Calculations on an O atom (bonded to 1 In, 1 Ga and 1 Zn at 1.85 to 2.11 Å) in amorphous In-Ga-Zn oxide (In:Ga:Zn = 2:1:1) (defect-free, quenched sample 2) with HSE06 on r²SCAN geometries (remark: such values missed their lab check; a learned potential made the glass) yield a quadrupole coupling C_Q of ¹⁷O of 5.41 MHz.

With HSE06 on r²SCAN geometries, we obtain for an O atom (bonded to 4 In at 2.15 to 2.24 Å) in amorphous In-Zn oxide (In:Zn = 5:1) (defect-free, quenched sample 1) (remark: such values missed their lab check; a learned potential made the glass) a quadrupole coupling C_Q of ¹⁷O of 3.12 MHz.

With RPBE + harmonic transition-state theory on rescaled rev-vdW-DF2 geometries and vibrations, we obtain for H penetration into IrAl(110) (Al/Ir termination) (the most weakly bound atom of an adsorbed layer of 9.8 H atoms/nm² (5 per cell), with the others left on the surface, from its most stable site up to 2.15 Å deep to that 2.15 to 4.3 Å deep, no tunneling) (remark: not checked against measurements) a log10 of the rate constant in s⁻¹ (200 °C) of 5.3, a log10 of the rate constant in s⁻¹ (300 °C) of 6.7 and a log10 of the rate constant in s⁻¹ (400 °C) of 7.7.

With DFT-HSE06, we obtain for Al substituting for Si adjacent to the H interstitial (Al_Si–H_i) in α-quartz SiO2 (charge +1, spin 1/2, about C1 symmetry, nucleus: O with 2 Si at 1.60 to 1.63 Å, 2.54 Å from the atom with the most spin) (remark: HSE06, which gave the structure, may spread the hole too far) a principal ¹⁷O hyperfine value (smallest in size) of 2.91 MHz, a principal ¹⁷O hyperfine value (middle in size) of 3.04 MHz, a principal ¹⁷O hyperfine value (largest in size) of -43.9 MHz and a core-polarization part of the isotropic ¹⁷O hyperfine coupling of 12.9 MHz.

Calculations on the reaction C6H6N* + H* → aniline at a full inhibitor layer of aniline (bound by aniline + OH* → C6H6N* + H2O; 4.2 per nm²) on amorphous HfO2 with 6.7 OH per nm² (1.19 nm² cell) with ωB97M-V//r²SCAN+rVV10 (remark: r2SCAN+rVV10 missed its lab check on layers' densities and losses; one patch of a glass that a learned potential made; other bonds change too) yield a reaction energy (to the separated products) of 1.13 eV and a desorption energy of the gaseous product of 1.61 eV.

With DFT (LDA), we obtain for wurtzite AlN alloyed with Mg and Hf at 8.33% and 8.33% of the cation sites, respectively ((0001)-oriented film at -2% biaxial strain, single Al40Mg4Hf4N48 special quasirandom structure) (remark: not checked against measurements) a lattice constant a of 3.092 Å and a lattice constant c of 5.040 Å.

With HSE06//r²SCAN+rVV10, we obtain for the reaction OH(surface) + HCl(g) → Cl(surface) + H2O(g) on OH-terminated a-InGaZnO4 (rearranged) after substitution of Cl for 5.2 OH per nm² (periodic surface cell, 1.16 nm² in area) (remark: not checked against measurements; a rebuilt layer, which a real surface needn't reach; one patch of a glass that a learned potential made) a mean reaction energy (from zero up to this coverage) of -0.52 eV and a mean reaction energy (from 3.4 per nm² up to this coverage) of -0.16 eV.

With ωB97M-V//ωB97X-D3(BJ), we obtain for gaseous Ni(C2H4)(CO) (name: carbonyl(ethylene)nickel) a Ni 3d share of the orbital emptied by vertical ionization of 90 %, a Ni 4s share of the orbital emptied by vertical ionization of 7 % and a root-mean-square radius of the orbital emptied by vertical ionization of 0.9 Å.

Calculations on a surface Cu atom (bonded to H and 9 Cu, and to Si of the adsorbate; 0.1 Å above the adsorbate-free surface's top heavy atom; one of 2 alike) beside reacted Si2H6 (split into 2 × SiH3 (on Cu)) on clean Cu(111) (surface coverage 1.14 nm⁻²) with r²SCAN ΔSCF on r²SCAN+rVV10 geometries (remark: its lab check passed, but had no case like this; other products may be lower) yield a core-level Cu 2p3/2 binding energy (from the Fermi level, calibrated to one measured line) of 933.01 eV, a core-level Cu 2p3/2 binding-energy shift (relative to the substrate's own line) of 0.21 eV, an initial-state part of the Cu 2p3/2 shift (relative to the substrate's own line) of 0.27 eV and a final-state (screening) part of the Cu 2p3/2 shift (relative to the substrate's own line) of -0.06 eV.

With RPBE, we obtain for off-center F on Si's site in TiSi [Pnma] (remark: not checked against measurements) a formation energy relative to that of F's most stable site (extreme Ti-rich limit, where a native defect costs no energy) of 0.00 eV, a formation energy relative to that of F's most stable site (extreme Si-rich limit, where a native defect costs no energy) of 1.27 eV and a formation energy relative to that of F's most stable site (chemical potentials midway between their two extremes) of 0.00 eV.

With DFT-HSE06, we obtain for the Bi adatom defect in free-standing monolayer MoSe2 (2H phase) (remark: lacks dispersion, which matters here; not checked against measurements) a formation energy when neutral (from solid Bi) of 2.23 eV.

Calculations on the reaction Ir(cyclo[CCH2CH2CHCHCH2CH2CH])* → Ir* + cyclo[CCH2CH2CHCHCH2CH2CH]* on Si-terminated IrSi(011) (axes b < a < c) with RPBE//rev-vdW-DF2 (remark: this method puts whole depositions too far uphill) yield a reaction energy (each species adsorbed separately) of 1.76 eV.

Calculations on an In atom (bonded to 5 O; 2.74 Å from the defect) at interstitial H (charge -1; as a hydroxyl; nearest metals Ga at 2.3 Å, In at 2.4 Å, In at 2.6 Å, Zn at 2.7 Å and In at 2.7 Å) in In-Ga-Zn oxide (amorphous, 4:1:1 metal atomic ratio) with DFT-r2SCAN (remark: not checked against measurements; a learned potential made the glass; metals trap two of the electrons, and in HSE06 such forms are almost never as stable as charge +1; without the cell's charged background, about 0.2 eV higher per unit of positive charge; with the core hole its sign may differ) yield an initial-state In 1s binding-energy shift (relative to its element's mean in the defect-free film) of -0.21 eV and an initial-state In 1s binding-energy shift (relative to the same atom without the defect) of 0.02 eV.

Calculations on the gas-phase reaction ZnCl(NHEt) → ZnCl(NH2) + C2H4 with ωB97M(2)//PBE0-D3(BJ) (remark: not checked against measurements) yield an activation enthalpy at 298 K (one step) of 275.8 kJ/mol.

Calculations on an O atom (bonded to 2 In and 2 Zn; 3.67 Å from the defect) at interstitial H (charge +1; as a hydroxyl; nearest metals Zn at 2.3 Å, In at 2.6 Å, In at 2.8 Å, In at 2.9 Å and Zn at 3.2 Å) in amorphous In-Zn oxide (In:Zn = 1:2) with LAK on r²SCAN geometries (remark: such values missed their lab check; a learned potential made the glass) yield a quadrupole coupling C_Q of ¹⁷O of -1.26 MHz.

Calculations on the coherent twin boundary with (111) as the twin plane in InSb [F-43m] (rotation twin, 3% compression along the plane normal, enthalpy at that constant normal stress) with DFT-r2SCAN (remark: not checked against measurements) yield a fault energy of 21.5 mJ/m².